Calculated properties

Formula; Space group; Case; Theory; Remark; Result
hexagonal cesium vanadium trichloride; -; (11-20) surface, 10.8 Å thick film; HSE06; not the ground state; E_vac − E_CBM 1.95 eV
Ga6PAs5; P31m; neutral arsenic vacancy (V_As) (site 1 of 2), 36-atom host supercell; r²SCAN+D3(BJ); doubtful; "net spin magnetic moment per cell 0.250 μ_B; largest on-site spin moment 0.033 μ_B"
Ba2Pt2Al; R-3m; (11-20) surface, 4.4 Å thick film; HISS; doubtful; near-Fermi-level density of states (DOS, window half-width ≈ 0.2 eV) 0.666 states/eV per atom
monoclinic Pt3Si; -; aluminum atom occupying a silicon lattice site (Al_Si), 1 out of 8; vdW-DF3-opt1; doubtful: it includes the strain energy of another functional's geometry; energy of substitution -0.67 eV
PtSi3P2; P1; gallium atom occupying a silicon lattice site (Ga_Si) (site 3 of 6), 1 out of 24; r2SCAN; -; energy of substitution 0.57 eV
Fe2ZnAl; I4/mmm; neutral antisite iron on the aluminum sublattice (Fe_Al), 36-atom host supercell; r2SCAN; -; "near-Fermi-level density of states (DOS, window half-width ≈ 0.4 eV) 0.506 states/eV per atom; spin polarization near E_F -36.97 %; net spin magnetic moment per cell 47.87 μ_B; largest on-site spin moment 2.883 μ_B"
tetragonal bismuth oxychloride; -; free-standing 2D crystal, 1 layer thick; r²SCAN+D3(BJ); -; E_vac − E_CBM 4.50 eV
CdSn4Te5; I4/mmm; (110) surface, 9.4 Å thick film; BEEF-vdW; -; near-Fermi-level density of states (DOS, window half-width ≈ 0.2 eV) 0.051 states/eV per atom
barium orthosilicate; P21/m; (010) surface, 14.2 Å thick film; r²SCAN+D4; -; VBM depth below vacuum 5.42 eV
Cs2AgAuCl2F4; Fmmm; -; HSE06; -; harmonic mean of the directional hole effective masses 0.537 m₀
TiCoNiCu; Pmmm; -; WC; -; near-Fermi-level density of states (DOS, window half-width ≈ 0.4 eV) 0.432 states/eV per atom
Ag3SnSe3; R-3; neutral Sn-on-Ag antisite, 28-atom cell; r2SCAN; -; near-Fermi-level density of states (DOS, window half-width ≈ 0.4 eV) 0.188 states/eV per atom
Ga2Al3P2Sb3; R3m; neutral Ga vacancy (site 1 of 2), 40-atom cell; HSE06; -; "calculated largest spacing between adjacent energy levels near the Fermi level 0.553 eV; calculated gap between the highest occupied and lowest unoccupied levels 0.000 eV"
copper(II) tantalate; P-1; -; PBEsol; not the ground state; lowest Γ-point phonon frequency excluding acoustic modes (imaginary reported as negative) 117.3 cm^-1
CrAl2; I41/amd; -; PBEsol+DMFT; -; "max. long-lived d moment (PM state) 2.579 μ_B; maximum short-time (τ = 0) d-shell moment 3.069 μ_B"
GaAl4P2As3; Imm2; neutral phosphorus vacancy (V_P) (next to 4 Al), 30-atom host supercell; r2SCAN; -; "net spin magnetic moment per cell 1.002 μ_B; largest on-site spin moment 0.044 μ_B"